IrNi4Ag3 [P3m1] / PBEsol+DMFT / long-time d-shell moment in the paramagnet (maximum over sites): 0.399 Bohr magnetons / maximum short-time (τ = 0) d-shell moment: 1.053 Bohr magnetons / quasiparticle mass enhancement 1/Z: 2.261
B2 MnPd [Pm-3m], -3% biaxial strain in the (111) plane, other dimensions held / PBEsol+DMFT (remark: not the ground state) / long-time d-shell moment in the paramagnet (maximum over sites): 3.853 Bohr magnetons / maximum short-time (τ = 0) d-shell moment: 3.945 Bohr magnetons
CoAg4Al3 [Pm], constrained to the CoAg4Cu3 lattice / PBEsol+DMFT / long-time d-shell moment in the paramagnet (maximum over sites): 0.400 Bohr magnetons / maximum short-time (τ = 0) d-shell moment: 1.389 Bohr magnetons / quasiparticle mass enhancement 1/Z: 1.437
Rh5Co [Cmmm] / PBEsol+DMFT / long-time d-shell moment in the paramagnet (maximum over sites): 0.817 Bohr magnetons / maximum short-time (τ = 0) d-shell moment: 1.704 Bohr magnetons / quasiparticle mass enhancement 1/Z: 1.498
Ti2V2C3 [R-3m] / PBEsol+DMFT / long-time d-shell moment in the paramagnet (maximum over sites): 0.139 Bohr magnetons / maximum short-time (τ = 0) d-shell moment: 1.740 Bohr magnetons / quasiparticle mass enhancement 1/Z: 1.167
PtCu4Ni2 [P-1] / PBEsol+DMFT / long-time d-shell moment in the paramagnet (maximum over sites): 0.246 Bohr magnetons / maximum short-time (τ = 0) d-shell moment: 1.004 Bohr magnetons / quasiparticle mass enhancement 1/Z: 1.717
Ir2PtNi [I-4m2] / PBEsol+DMFT / long-time d-shell moment in the paramagnet (maximum over sites): 0.206 Bohr magnetons / maximum short-time (τ = 0) d-shell moment: 1.057 Bohr magnetons / quasiparticle mass enhancement 1/Z: 1.283
RuAlCo [Pmm2] / PBEsol+DMFT (remark: not the ground state) / long-time d-shell moment in the paramagnet (maximum over sites): 0.689 Bohr magnetons / maximum short-time (τ = 0) d-shell moment: 1.597 Bohr magnetons / quasiparticle mass enhancement 1/Z: 1.873
Co2NiAl3 [P4/mmm] / PBEsol+DMFT / long-time d-shell moment in the paramagnet (maximum over sites): 0.196 Bohr magnetons / maximum short-time (τ = 0) d-shell moment: 1.324 Bohr magnetons / quasiparticle mass enhancement 1/Z: 1.374
Sc3CoAg2 [P4/mmm], (001) in-plane biaxial strain of +0.75% / PBEsol+DMFT / long-time d-shell moment in the paramagnet (maximum over sites): 0.335 Bohr magnetons / maximum short-time (τ = 0) d-shell moment: 1.455 Bohr magnetons / quasiparticle mass enhancement 1/Z: 1.205
alpha-TiPt, (100) in-plane biaxial strain of +1% / PBEsol+DMFT / long-time d-shell moment in the paramagnet (maximum over sites): 0.234 Bohr magnetons / maximum short-time (τ = 0) d-shell moment: 1.616 Bohr magnetons / quasiparticle mass enhancement 1/Z: 1.215
MoMnGe [P-62m] / PBEsol+DMFT / long-time d-shell moment in the paramagnet (maximum over sites): 2.011 Bohr magnetons / maximum short-time (τ = 0) d-shell moment: 2.640 Bohr magnetons
ScCoF6 [R-3], constrained to the TlCoF6 lattice / PBEsol+DMFT / long-time d-shell moment in the paramagnet (maximum over sites): 3.818 Bohr magnetons / maximum short-time (τ = 0) d-shell moment: 3.840 Bohr magnetons
MoAu5 [P-62m], +2% biaxial strain in the (0001) plane / PBEsol+DMFT / long-time d-shell moment in the paramagnet (maximum over sites): 1.234 Bohr magnetons / maximum short-time (τ = 0) d-shell moment: 2.250 Bohr magnetons / quasiparticle mass enhancement 1/Z: 1.970
Fe5Ge [P-3m1], under biaxial strain of +1% in the (11-20) plane, other dimensions fixed / PBEsol+DMFT / long-time d-shell moment in the paramagnet (maximum over sites): 2.285 Bohr magnetons / maximum short-time (τ = 0) d-shell moment: 2.582 Bohr magnetons
NiPd2Co [I4/mmm] / PBEsol+DMFT / long-time d-shell moment in the paramagnet (maximum over sites): 1.837 Bohr magnetons / maximum short-time (τ = 0) d-shell moment: 1.971 Bohr magnetons
IrNi5 [C2/m] / PBEsol+DMFT / long-time d-shell moment in the paramagnet (maximum over sites): 0.257 Bohr magnetons / maximum short-time (τ = 0) d-shell moment: 1.057 Bohr magnetons / quasiparticle mass enhancement 1/Z: 1.679
Cr2Te2ClI [Pmm2] / PBEsol+DMFT / long-time d-shell moment in the paramagnet (maximum over sites): 3.531 Bohr magnetons / maximum short-time (τ = 0) d-shell moment: 3.713 Bohr magnetons
KPdF6 [R-3m], -2.4% uniaxial strain along [1-100] / PBEsol+DMFT / long-time d-shell moment in the paramagnet (maximum over sites): 0.742 Bohr magnetons / maximum short-time (τ = 0) d-shell moment: 1.391 Bohr magnetons
Ni7Ga [I4/mmm] / PBEsol+DMFT / long-time d-shell moment in the paramagnet (maximum over sites): 0.280 Bohr magnetons / maximum short-time (τ = 0) d-shell moment: 1.039 Bohr magnetons / quasiparticle mass enhancement 1/Z: 1.968
Hf3TiFe4 [P4/mmm] / PBEsol+DMFT / long-time d-shell moment in the paramagnet (maximum over sites): 0.161 Bohr magnetons / maximum short-time (τ = 0) d-shell moment: 1.657 Bohr magnetons / quasiparticle mass enhancement 1/Z: 1.346
Sc3TiN4 [P2/c] / PBEsol+DMFT / long-time d-shell moment in the paramagnet (maximum over sites): 0.053 Bohr magnetons / maximum short-time (τ = 0) d-shell moment: 1.345 Bohr magnetons / quasiparticle mass enhancement 1/Z: 1.074
IrMn2Al3 [P4/mmm] / PBEsol+DMFT / long-time d-shell moment in the paramagnet (maximum over sites): 1.792 Bohr magnetons / maximum short-time (τ = 0) d-shell moment: 2.478 Bohr magnetons / quasiparticle mass enhancement 1/Z: 3.644
NbSn4S6Se4 [P3m1] / PBEsol+DMFT / long-time d-shell moment in the paramagnet (maximum over sites): 0.303 Bohr magnetons / maximum short-time (τ = 0) d-shell moment: 1.711 Bohr magnetons / quasiparticle mass enhancement 1/Z: 1.218